isolated slab with 6 metal-atom layers built from bulk ferroelectric Pca21 HfO2 in the (100) orientation, polar axis c, 1×2 cell, bare, doped with 1 Zr for Hf per 51 Å² cell, dopants in the outermost cation layer by r²SCAN on r²SCAN+rVV10 geometries (remark: not checked against measurements) -> solution energy (taking up monoclinic ZrO2 and giving off monoclinic HfO2) -0.160 eV per Zr, doping-induced change in the vacuum level difference (dopant-side surface minus opposite surface) -0.06 eV